Calculated properties

When filled skutterudite LaOs4Sb12 is calculated with r²SCAN, the formation energy is -0.3 eV per atom.

When Mg2AsBr (R3m) is calculated with PBE+D3(BJ), the formation energy is -0.7 eV per atom.

We ran PBEsol on HfZr3O8 (P-4m2) (remark: doubtful: it includes the strain energy of another functional's geometry) and found that its formation energy is -3.6 eV per atom.

When dimolybdenum nitride (P63/mmc) is calculated with PET-MAD-S 1.6 (machine-learned potential), the formation energy is -0.4 eV per atom. In the lab, Mo2N (phase not stated) shows a formation enthalpy of -19.5 kcal/mol (298.15 K, combustion calorimetry).

When TiPt intermetallic (R-3m) is calculated with PBE, the formation energy is -0.6 eV per atom.

When Fe2TeSe (R-3m) is calculated with PET-OMat-S (machine-learned potential), the formation energy is 0.2 eV per atom.

When Zr6Al2CO (C2/m) is calculated with PBE (remark: doubtful: it includes the strain energy of another functional's geometry), the formation energy is -1.0 eV per atom.

We ran PBEsol on Ce2SbBi (R-3m) and found that its formation energy is -0.9 eV per atom.

When the cobalt silicide Co7Si4 (P-6m2) is calculated with rSCAN (remark: doubtful), the formation energy is -0.2 eV per atom.

We ran PBEsol+D3 on Sr3Si2P4 (C2/c) (remark: doubtful: it includes the strain energy of another functional's geometry) and found that its formation energy is -1.0 eV per atom.

When Mn2Fe3PdNi4 intermetallic (P4mm) is calculated with LDA (remark: doubtful: it includes the strain energy of another functional's geometry), the formation energy is 0.1 eV per atom.

When Au3PS4 (Pmn21) is calculated with PBEsol, the formation energy is 0.0 eV per atom.